Calculated properties

Compound, System, Functional, Remark, Greatest recoil energy of any of the slab's O atoms [eV], Greatest recoil energy of any of the slab's Si atoms [eV], Greatest recoil energy of any of the slab's F atoms [eV]
rearranged form of amorphous SiO2 with F, "one impact of a neutral 5 eV O atom, incident along the normal, aimed at a point 0.1 Å from the highest Si atom, on a line that passes 0.89 Å from F 0.8 Å above the top and 0.10 Å from Si 0.4 Å below the top, slab at 0 K", r2SCAN molecular dynamics, "the total energy wasn't well conserved; one trajectory, not a mean; a learned potential made the glass", 1.10, 0.99, 1.65